{"compound": "Pd8BiP2", "space_group": "C2/m", "method": "r²SCAN", "plasma frequency [eV]": 3.91, "rms Fermi velocity [×10⁵ m/s]": 4.90, "resistivity times mean free path [×10⁻¹⁶ Ω m²]": 16.4, "lowest plasma frequency [eV]": 3.27, "highest plasma frequency [eV]": 4.25, "resistivity times mean free path along best axis [×10⁻¹⁶ Ω m²]": 14.4}
{"compound": "Ga2Ti7O6", "space_group": "C2/m, monoclinic", "method": "r²SCAN", "states at the Fermi level per eV per atom of its element (Ga 4s)": 0.012, "states at the Fermi level per eV per atom of its element (Ga 4p)": 0.079, "states at the Fermi level per eV per atom of its element (Ti 3d)": 0.63, "states at the Fermi level per eV per atom of its element (O 2p)": 0.043}
{"compound": "Ti5VCo4", "space_group": "P4/mmm", "method": "r²SCAN", "formation energy [eV per atom]": -0.31}
{"compound": "Cs2TcBrCl5", "space_group": "I4mm, tetragonal", "method": "r²SCAN+rVV10", "magnetic moment [μB per atom]": 0.00}
{"compound": "CsGd2F7", "space_group": "Cmmm, orthorhombic", "method": "r²SCAN", "formation energy [eV per atom]": -4.11}
{"compound": "Rb4NaNi3F12", "space_group": "Im-3m, cubic", "method": "r²SCAN+U", "mean Bader charge (Rb) [e]": 0.90, "mean Bader charge (Na) [e]": 0.90, "mean Bader charge (Ni) [e]": 1.57, "mean Bader charge (F) [e]": -0.77}
{"compound": "Fe4Pd15Bi", "space_group": "P4/mmm, tetragonal", "method": "r²SCAN", "calculated band gap with spin-orbit coupling [eV]": 0.00}
{"compound": "MgTi2O5", "space_group": "Cmc21", "method": "r²SCAN", "electron mass (along a) [m_e]": 1.0, "electron mass (along c) [m_e]": 3.1}
{"compound": "La2Rh2Si", "space_group": "C2/c, monoclinic", "method": "r²SCAN", "elastic constant (C46) [GPa]": 5.9}
{"compound": "Sr2ZnF6", "space_group": "Cmce, orthorhombic", "method": "r²SCAN", "nearest neighbours (Zn–F) [Å]": 1.92, "nearest neighbours (Sr–F) [Å]": 2.39}
{"compound": "Ag2AsPS4", "space_group": "P1, triclinic", "method": "r²SCAN+rVV10", "formation energy [eV per atom]": -0.13}
{"compound": "Tl3Mn3VS8", "space_group": "R-3m", "method": "HSE06", "calculated band gap [eV]": 0.00}
{"compound": "Sr2ZnO3", "space_group": "Pnma, orthorhombic", "method": "r²SCAN", "mean Bader charge (Sr) [e]": 1.56, "mean Bader charge (Zn) [e]": 1.15, "mean Bader charge (O) [e]": -1.42}
{"compound": "La4CoSb", "space_group": "P21/m, monoclinic", "method": "r²SCAN", "resistivity times mean free path along worst axis [×10⁻¹⁶ Ω m²]": 73.1}
{"compound": "Fr2Tl3Br5", "space_group": "C2/m, monoclinic", "method": "r²SCAN with spin–orbit coupling", "r2SCAN gap with the coupling [eV]": 2.94}
{"compound": "Ba2In2Sn7", "space_group": "C2/m, monoclinic", "method": "r²SCAN", "absorption of a small sphere in water (400 to 700 nm) [μm²/μm³]": 13, "absorption of a small sphere in water (700 to 1350 nm) [μm²/μm³]": 4.3}
{"compound": "MgZrZnGa", "space_group": "Pmmm, orthorhombic", "method": "r²SCAN", "field gradient Vzz (Mg) [×10²¹ V/m²]": 1.54, "field gradient's asymmetry (Mg)": 0.25, "quadrupole coupling size (Mg) [MHz]": 7.43, "highest NQR line (Mg) [MHz]": 2.20, "field gradient Vzz (Zr) [×10²¹ V/m²]": -3.13, "field gradient's asymmetry (Zr)": 0.49}
{"compound": "GdScSb", "space_group": "P4/nmm", "system": "121Sb Mössbauer spectrum", "method": "r²SCAN+rVV10", "isomer shift against InSb (Sb) [mm/s]": 1.96, "field gradient's asymmetry (Sb)": 0.00}
{"compound": "La2Cu7Al3", "space_group": "P2/m, monoclinic", "method": "r²SCAN", "mean Bader basin volume (La) [Å³]": 21.3, "mean Bader basin volume (Cu) [Å³]": 16.7, "mean Bader basin volume (Al) [Å³]": 12.9}
{"compound": "Ti2WAu", "space_group": "P4/mmm", "method": "r²SCAN", "mean Bader basin volume (Ti) [Å³]": 10.1, "mean Bader basin volume (W) [Å³]": 21.7, "mean Bader basin volume (Au) [Å³]": 23.3}
{"compound": "Pd4Zn3Al2", "space_group": "C2/m, monoclinic", "method": "r²SCAN", "elastic constant (C44) [GPa]": 60.7, "elastic constant (C55) [GPa]": 48.1, "elastic constant (C66) [GPa]": 84.3, "elastic constant (C15) [GPa]": 29.6, "elastic constant (C25) [GPa]": -19.0, "elastic constant (C35) [GPa]": -13.6}
{"compound": "KNaPtH6", "space_group": "P312, trigonal", "method": "r²SCAN", "electron effective mass [electron masses]": 0.89}
{"compound": "LaCo2Al9", "space_group": "P6/mmm, hexagonal", "method": "r²SCAN", "mean interband ε2 from 800 to 2500 nm": 34}
{"compound": "V6Mo5Sn", "space_group": "Immm, orthorhombic", "method": "r²SCAN", "width of hyperbolic range [eV]": 0.00, "mean interband ε2 from 800 to 2500 nm": 65}